| compound | space group | functional | ΔHf [eV per atom] |
|---|---|---|---|
| BaAl₂S₄ | Cccm | PBEsol | -1.51 |